Computed values

According to B2GP-PLYP-D3(BJ)//ωB97X-D3(BJ), the gas-phase ion-pair formation e⁻ + MoCp(OMe)2 → MoCp(OMe)⁺ + OCH3⁻ + e⁻ (remark: not checked against measurements) has a thermochemical threshold energy at 0 K of 7.67 eV.
At the PBE0-D3(BJ)//ωB97X-D3(BJ) level, the electron-attachment-induced cleavage of vapor-phase ReO$_3$H into neutral ReO$_2$H and the atomic oxygen anion (remark: not checked against measurements; a ground state's spin is unsure) shows a thermochemical threshold energy at 0 K of 5.19 eV.
According to r²SCAN-D4//ωB97X-D3(BJ), dissociative ionization of gaseous IrH(PF$_3$) into Ir(PF$_3$) + H⁺ + 2 e⁻ by electron impact (remark: not checked against measurements; includes a large, rough spin-orbit shift) has a thermochemical threshold energy at 0 K of 16.42 eV.
According to r²SCAN-D4//ωB97X-D3(BJ), the gas-phase dissociative ionization e⁻ + TaCl4(NEtMe) → TaCl3(NEtMe) + Cl⁺ + 2 e⁻ (remark: not checked against measurements) has a thermochemical threshold energy at 0 K of 16.91 eV.
At the B2GP-PLYP-D3(BJ)//ωB97X-D3(BJ) level, dissociative attachment of a free electron to an isolated BaH molecule producing Ba and H⁻ (remark: not checked against measurements) shows a thermochemical threshold energy at 0 K of 1.39 eV.
According to PBE0-D3(BJ)//ωB97X-D3(BJ), dissociative electron attachment to gas-phase GaF$_2$(NH$_2$) producing GaF$_2$⁻ and NH$_2$ (remark: not checked against measurements) has a thermochemical threshold energy at 0 K of 0.79 eV.
At the ωB97M-V//ωB97X-D3(BJ) level, the gas-phase dissociative electron attachment e⁻ + InHMe → InMe⁻ + H (remark: not checked against measurements) shows a thermochemical threshold energy at 0 K of 1.31 eV.
At the ωB97M-V//ωB97X-D3(BJ) level, dissociative electron attachment to gas-phase Mo(CO)(NH$_3$) producing Mo(CO)⁻ and NH$_3$ (remark: not checked against measurements; a ground state's spin is unsure; spin-contaminated) shows a thermochemical threshold energy at 0 K of 0.24 eV.
At the ωB97M-V//ωB97X-D3(BJ) level, the gas-phase dissociative electron attachment e⁻ + Te(OH)(OiPr) → Te(OH) + OiPr⁻ (remark: not checked against measurements) shows a thermochemical threshold energy at 0 K of 0.67 eV.
At the CCSD(T)//ωB97X-D3(BJ) level, the O⁻ + PbCl⁺ ion-pair channel of gas-phase PbOCl under electron impact (remark: not checked against measurements) shows a thermochemical threshold energy at 0 K of 8.63 eV.
According to r²SCAN-D4//ωB97X-D3(BJ), the gas-phase dissociative ionization e⁻ + SiF2(OiPr) → SiF(OiPr)⁺ + F + 2 e⁻ (remark: not checked against measurements) has a thermochemical threshold energy at 0 K of 13.65 eV.
According to ωB97M-V//ωB97X-D3(BJ), the gas-phase dissociative ionization e⁻ + ZnMe(hmds) → Zn(hmds) + CH3⁺ + 2 e⁻ (hmds: bis(trimethylsilyl)amido) (remark: not checked against measurements) has a thermochemical threshold energy at 0 K of 13.04 eV.
According to ωB97M-V//ωB97X-D3(BJ), the gas-phase dissociative ionization e⁻ + Se(OH)(OEt) → Se(OEt)⁺ + OH + 2 e⁻ (remark: not checked against measurements) has a thermochemical threshold energy at 0 K of 11.40 eV.
At the ωB97M-V//ωB97X-D3(BJ) level, the gas-phase ion-pair formation e⁻ + GeCl2(NMe3) → GeCl(NMe3)⁺ + Cl⁻ + e⁻ (remark: not checked against measurements) shows a thermochemical threshold energy at 0 K of 6.55 eV.
According to B2GP-PLYP-D3(BJ)//ωB97X-D3(BJ), the O⁻ + RuOBr$_2$⁺ ion-pair channel of gas-phase RuO$_2$Br$_2$ under electron impact (remark: not checked against measurements; spin-contaminated) has a thermochemical threshold energy at 0 K of 12.33 eV.
According to PBE0-D3(BJ)//ωB97X-D3(BJ), gas-phase dissociative attachment (e + C$_2$F$_3$Br → CF$_2$⁻ + CFBr) (parent molecule: bromotrifluoroethylene) (remark: not checked against measurements) has a thermochemical threshold energy at 0 K of 3.56 eV.
According to ωB97M-V//ωB97X-D3(BJ), the gas-phase dissociative electron attachment e⁻ + Ge(NCO)4 → Ge(NCO)3⁻ + NCO (remark: not checked against measurements) has a thermochemical threshold energy at 0 K of 0.09 eV.
At the r²SCAN-D4//ωB97X-D3(BJ) level, the gas-phase electron-impact dissociative ionization Sn(NH$_2$)$_4$ + e⁻ → NH$_2$⁺ + Sn(NH$_2$)$_3$ + 2e⁻ (remark: not checked against measurements) shows a thermochemical threshold energy at 0 K of 13.87 eV.
At the B2GP-PLYP-D3(BJ)//ωB97X-D3(BJ) level, the gas-phase ion-pair formation e⁻ + TiCp2Me → TiCpMe⁺ + Cp⁻ + e⁻ (remark: not checked against measurements) shows a thermochemical threshold energy at 0 K of 8.48 eV.
At the CCSD(T)//ωB97X-D3(BJ) level, the gas-phase dissociative ionization e⁻ + CoCl2(NH3) → CoCl2⁺ + NH3 + 2 e⁻ (remark: not checked against measurements) shows a thermochemical threshold energy at 0 K of 11.75 eV.
According to CCSD(T)//ωB97X-D3(BJ), the gas-phase dissociative ionization e⁻ + isoprene → CH3C(CH2)CHCH⁺ (rearranged) + H + 2 e⁻ (parent molecule: 2-methyl-1,3-butadiene) has a thermochemical threshold energy at 0 K of 11.67 eV.
At the B2GP-PLYP-D3(BJ)//ωB97X-D3(BJ) level, the gas-phase dissociative electron attachment e⁻ + CH2tBu → Me2C=CH2 + CH3⁻ (parent molecule: neopentyl radical) (remark: not checked against measurements) shows a thermochemical threshold energy at 0 K of 0.83 eV.
At the CCSD(T)//ωB97X-D3(BJ) level, the gas-phase ion-pair formation e⁻ + SiMe(NEt2) → Si(NEt2)⁺ + CH3⁻ + e⁻ (remark: not checked against measurements) shows a thermochemical threshold energy at 0 K of 9.12 eV.
At the r²SCAN-D4//ωB97X-D3(BJ) level, the gas-phase dissociative electron attachment e⁻ + ZrCpBr2 → ZrCpBr + Br⁻ (remark: not checked against measurements) shows a thermochemical threshold energy at 0 K of 1.14 eV.